DFT results

Q: What does optB88-vdW//rev-vdW-DF2 give for PFO adsorbed on Rh(211) (remark: the same calculation in rev-vdW-DF2 missed its lab check)?
A: The E_f (vs. H2O(g), PH3(g), HF(g), H2(g)) is -2.83 eV.

Q: What does r2SCAN+rVV10 give for atomic Br adsorbed on Si(100)-(2×1), with one OH and one H on each dimer, and every OH on the same side of the row (coverage 0.85 per nm²) (remark: not checked against measurements; a self-trapped state could be lower; the gap nearly closes, so it's sensitive to the cell and method)?
A: The E_slab+ads − E_slab − E_ads,free is -1.53 eV and the E_ads (vs. ½ Br2) is -0.36 eV.

Task: estimate the HSE result for an O vacancy in amorphous Ga-Zn oxide (Ga:Zn = 5:1) (mean over samples) (remark: a learned potential made the glass; not checked against measurements).
Answer: macroscopic migration barrier, highest saddle on the easiest long-range path minus deepest-site energy, q = +2 1.64 eV

Task: estimate the ωB97M-V//ωB97X-D3(BJ) result for gaseous SiOBr2 (name: dibromooxosilicon).
Answer: Si-centred 3s character of the orbital holding the additional electron in the structurally relaxed anion 27 %, Br-centred 4p character of the orbital holding the additional electron in the structurally relaxed anion 27 %, Si-centred 3p character of the orbital holding the additional electron in the structurally relaxed anion 22 %, O-centred 2p character of the orbital holding the additional electron in the structurally relaxed anion 17 %, proportion of the additional electron's orbital in the relaxed negative ion not described by the free atoms' occupied shells 6 % and rms radius of the anion orbital holding the extra electron after geometry relaxation 2.1 Å

Q: What does LAK on r2SCAN geometries give for Fd-3m Si_(1−x)N_x with x = 1.85% (9.2×10²⁰ substitutional N atoms per cm³) (neutral dopant in a 3m configuration, repeated periodically, cell clamped at the dopant-free r2SCAN lattice, SO coupling ignored) (remark: not checked against measurements; another form is close in energy, and other methods may prefer it)?
A: The computed average position of the spin-majority impurity-derived gap band with respect to the valence band top is 0.08 eV, the computed energy of the in-gap impurity band bottom in the majority-spin channel with respect to the valence band edge is -0.10 eV, the computed highest energy of the dopant-induced gap band in the majority spin channel with respect to the VBM is 0.26 eV, the fractional occupancy f of the majority-spin impurity band within the gap is 100 %, the projection of the spin-up (majority) in-gap impurity band onto the N atom is 15 % and the fraction of the majority-spin in-gap impurity band localized on the nearest neighbors of N is 38 %.

Q: What does RPBE//rev-vdW-DF2 give for a layer of adsorbed NO on the Si-terminated IrSi(011) slab (axes labelled so that b < a < c) (slab area 1.57 × 10⁻¹⁴ cm² per cell) (remark: not checked against measurements; the surface itself rearranges; lies above a mixture of thinner and denser layers in rev-vdW-DF2)?
A: The average binding energy per adsorbate at 8.9 per nm², with negative meaning bound is -0.66 eV and the average binding energy per adsorbate at 9.5 per nm², with negative meaning bound is -0.59 eV.

Task: estimate the PBE0-D3(BJ) on r2SCAN+rVV10 geometries result for the reaction Si-N + HCl → Si-Cl + H-N of one molecule with one Si-N bond in amorphous Si40O40N18C10H14 cell representing SiOCN with 11 at.% H (one site chosen for a low TS energy: bond length 1.69 Å, Si under attack bound to 2 O and 2 N, departing N bound to 1 H and 2 Si at 117° and 135° from the bond) (remark: barely checked against measurements; the glass is a bond-switching model; probably about 0.2 eV too low, to judge by coupled cluster on molecules; the highest of 2 saddles; the attacked bond doesn't fully break; a higher saddle may lie on the way).
Answer: energy of the transition state with respect to the separated reactants (free molecule and glass) 0.23 eV and reaction barrier measured from the molecule's most stable state beside the bond 0.79 eV

Task: estimate the r²SCAN result for an O atom (bonded to 2 In and 1 Ga; 3.54 Å from the defect) at interstitial H (charge -1; as a hydroxyl; nearest metals Ga at 2.4 Å, Ga at 2.5 Å, In at 2.7 Å, Ga at 2.8 Å and In at 3.0 Å) in amorphous oxide of In and Ga in the atomic ratio 3:1 (remark: not checked against measurements; a learned potential made the glass; it may ionize in a larger cell; metals trap two of the electrons, and in HSE06 such forms are almost never as stable as charge +1; includes a lasting rearrangement of the glass; without the cell's charged background, about 0.2 eV higher per unit of positive charge; with the core hole its sign may differ).
Answer: O 1s binding energy shift in the initial-state approximation, relative to the O mean in the pristine film -0.49 eV and initial-state O 1s core-level binding energy shift relative to the same atom in the defect-free structure -0.16 eV